Calculated properties

TiNiSi2 (P4/nmm)
functional: PBEsol
C33: 218.9 GPa
C44: 123.7 GPa
polycrystalline Poisson's ratio ν (Hill average): 0.226
longitudinal wave speed cL in a polycrystal: 7.373 km/s
transverse sound velocity vt of the polycrystalline aggregate: 4.388 km/s
Debye temperature ΘD from the average sound velocity: 615.0 K

W3MoSe8 (P-6m2), +2.4% biaxial strain parallel to (0001), zero out-of-plane strain
functional: rVV10
calculated bandgap: 0.6 eV

MgCd2SSe2 (Cmc21)
functional: r2SCAN+SOC
hole effective mass mh* harmonically averaged over directions: 0.487 m₀

CaAgCuSi2 (I-4m2), 3 GPa
functional: HSE06
calculated bandgap: 0.0 eV

KNa2CuO2 (I4/mmm)
functional: r2SCAN
E_f: -1.2 eV/atom

Heusler Co2MnGa (Fm-3m), +4.5% strain applied along the [111] axis
functional: r2SCAN
atomic volume: 12 Å³ per atom

Al4P2AsSb (P3m1)
functional: r2SCAN
lowest Γ-point phonon frequency excluding acoustic modes (imaginary reported as negative): 53.93 cm⁻¹

zinc-blende PbTe
functional: r2SCAN
calculated bandgap: 0.8 eV
expt.: PbTe (phase not stated): band gap = 0.32 eV (300 K, conduction band minimum at L)

NbVRu (Cm)
functional: PBEsol
mean density of states in a window of roughly ±0.4 eV centred on EF: 0.921 states/eV per atom
max. Γ phonon freq. (computed cell): 303.5 cm⁻¹
E_mix (ref. V2Ru and Nb2Ru, both I4/mmm): 42.26 meV per atom

K2Mg2PBi (P4mm)
functional: vdW-DF3-opt1
remark: doubtful: it includes the strain energy of another functional's geometry
E_f: -0.6 eV/atom

MgGeO3 ilmenite, -2% strain applied along the [0001] axis
functional: mBEEF
remark: doubtful: the differences between the cells may be largely numerical noise or rounding
strain energy: 3.273 meV per atom
axial stress under uniaxial loading (tensile positive): -5.512 GPa

CdTiTeO6 (P312)
functional: DD-r2SCANH
calculated bandgap: 4.6 eV